DFT results

Within PET-OMAD-S (machine-learned potential), MoTaW(110) in I4mm, tetragonal (6.7 Å slab) is found to have a surface energy of 3.15 J/m².

Within r2SCAN+D3(BJ), BiClO2Sr(100) in Cmcm, orthorhombic (11.4 Å slab) (remark: doubtful: it includes the strain energy of another functional's geometry) is found to have a surface energy of 1.12 J/m².

Within PBEsol, AgCu2Sn(100) in Pmn21, orthorhombic (6.7 Å slab) is found to have a surface energy of 0.97 J/m².

The (111) surface of Fe3Ge in Pm-3m (4.1 Å film) was studied in PET-OMat-S (machine-learned potential), where its surface energy equals 1.58 J/m².

Within rVV10, a (110) slab of stishovite (O2Si) (11.9 Å slab) (remark: doubtful: it includes the strain energy of another functional's geometry) is found to have a surface energy of 1.39 J/m². Experimentally, O2Si (amorphous) has a mean surface energy of 0.26 J/m² (siloxane (Si-O-Si) surface).

Within PET-OMAD-S+D3(BJ) (machine-learned potential), ordered Ga0.5Al0.5N(100) in Pmn21, orthorhombic (6.3 Å slab) is found to have a surface energy of 2.51 J/m².

The (001) surface of clinopyroxene MgGeO3 in C2/c (7.6 Å film) was studied in LDA (remark: doubtful: it includes the strain energy of another functional's geometry), where its surface energy equals 1.58 J/m².

Within PBE+D3(BJ), tetragonal GeO2(001) (11.6 Å slab) (remark: doubtful: it includes the strain energy of another functional's geometry) is found to have a surface energy of 2.29 J/m².

The (11-20) surface of CaGa2As2 in R-3m (8.1 Å film) was studied in PBE, where its surface energy equals 0.68 J/m².

ordered W0.5Mo0.5Si2(100) in Cmmm, orthorhombic (9.1 Å slab) was studied in PBEsol (remark: doubtful: it includes the strain energy of another functional's geometry), where its surface energy equals 2.50 J/m².

Within PBEsol, Ru2Zr(10-10) in P63/mmc, hexagonal (8.9 Å slab) is found to have a surface energy of 2.74 J/m².

The (111) surface of cubic Ag2O in Pn-3m (10.9 Å film) was studied in PBEsol, where its surface energy equals 0.60 J/m².

Within PBEsol, Al3Ru2(001) in I4/mmm, tetragonal (14.3 Å slab) is found to have a surface energy of 1.43 J/m².

Within MACE-MPA-0 (machine-learned potential), N2NbZr(11-20) in P-6m2, hexagonal (9.2 Å slab) is found to have a surface energy of 2.01 J/m².

The (010) surface of InAlN2 in Pmc21 (11.6 Å film) was studied in CHGNet 0.3.0 (machine-learned potential), where its surface energy equals 0.82 J/m².

The (110) surface of zinc-blende ZnSe in F-43m (6.0 Å film) was studied in PBE+D4 (remark: doubtful: it includes the strain energy of another functional's geometry), where its surface energy equals 0.56 J/m². In the lab, it shows a surface energy of 0.6 J/m² ((110) face, fracture energy, fracture experiments).

tetragonal O2Zr(100) (3.6 Å slab) was studied in PBEsol, where its surface energy equals 0.94 J/m². In the lab, O2Zr (tetragonal, P42/nmc) shows a mean surface energy of 0.9 J/m² (nanostructure, surface enthalpy, nanocrystalline samples, area from XRD crystallite size, oxide melt solution calorimetry).

Within PBE, the (111) surface of fluorite CdF2 in Fm-3m (9.5 Å film) is found to have a surface energy of 0.32 J/m².

Within SCAN, ordered Sc0.5Al0.5N(11-20) in P-6m2, hexagonal (7.0 Å slab) (remark: doubtful: it includes the strain energy of another functional's geometry) is found to have a surface energy of 1.50 J/m².

The (110) surface of zinc-blende AlP in F-43m (9.7 Å film) was studied in MACE-MPA-0+D3(BJ) (machine-learned potential), where its surface energy equals 1.13 J/m².

Al2GaP3(11-20) in P3m1, trigonal (5.8 Å slab) was studied in PBEsol, where its surface energy equals 1.01 J/m².

C2MoTa(100) in Imm2, orthorhombic (5.9 Å slab) was studied in PET-OMAD-S (machine-learned potential), where its surface energy equals 3.19 J/m².

As3Hg2I(001) in C2/c, monoclinic (12.5 Å slab) was studied in PBEsol (remark: doubtful: it includes the strain energy of another functional's geometry), where its surface energy equals 0.53 J/m².

B20 RhSn(001) (5.1 Å slab) was studied in MACE-MPA-0 (machine-learned potential), where its surface energy equals 0.90 J/m².

Within MACE-MPA-0 (machine-learned potential), the (010) surface of In2AlPSb2 in Imm2 (4.4 Å film) is found to have a surface energy of 0.40 J/m².

The (11-20) surface of CuPt-ordered InAlP2 in R3m (10.1 Å film) was studied in PBEsol (remark: doubtful: it includes the strain energy of another functional's geometry), where its surface energy equals 0.79 J/m².

Within PBE+D3(BJ), I2K4O(100) in I4/mmm, tetragonal (8.0 Å slab) (remark: doubtful: it includes the strain energy of another functional's geometry) is found to have a surface energy of 0.33 J/m².

Within r²SCAN, L11 CuNi(11-20) (5.0 Å slab) (remark: doubtful: it includes the strain energy of another functional's geometry) is found to have a surface energy of 2.31 J/m².

The (010) surface of Sc2Sb2SeTe5 in Cm (6.0 Å film) was studied in PBE (remark: doubtful: it includes the strain energy of another functional's geometry), where its surface energy equals 0.41 J/m².

Within PBE, the (100) surface of AgCuIn4 in I422 (6.9 Å film) is found to have a surface energy of 0.46 J/m².

The (11-20) surface of PtTe2 in P-3m1 (10.1 Å film) was studied in PBEsol (remark: doubtful: it includes the strain energy of another functional's geometry), where its surface energy equals 0.89 J/m².

Within PET-OMat-S (machine-learned potential), FeNiTe2(11-20) in P-3m1, trigonal (7.8 Å slab) is found to have a surface energy of 0.25 J/m².